Compound & Case & Functional & Remark & Result \\
\hline
baddeleyite-type HfO$_2$ & mercury substituting for hafnium (Hg$_{\mathrm{Hf}}$), charge -1, spin 1/2, about C1 symmetry, nucleus: O with 3 Hf at 2.05 to 2.14 Å, 2.67 Å from the atom with the most spin & PBEsol on HSE06 geometries & - & ¹⁷O isotropic hyperfine coupling constant -2.57 MHz; ¹⁷O dipolar hyperfine coupling T (A∥ = a$_{iso}$ + 2T) -5.35 MHz; e²qQ/h for ¹⁷O -0.42 MHz; Voronoi atomic spin population ρ 0.034 electrons \\
alpha-Al$_2$O$_3$ & fluorine–fluorine complex (F$_{\mathrm{O}}$–F$_{\mathrm{O}}$), charge +1, spin 1/2, about C2 symmetry, nucleus: O with 4 Al at 1.86 to 1.99 Å, 1.99 Å from the atom with the most spin & r2SCAN on HSE06 geometries & this charge is never the stable one; in a test radical the isotropic part was over 25% off the all-electron value & ¹⁷O isotropic hyperfine coupling constant -171 MHz; ¹⁷O dipolar hyperfine coupling T (A∥ = a$_{iso}$ + 2T) -13.1 MHz \\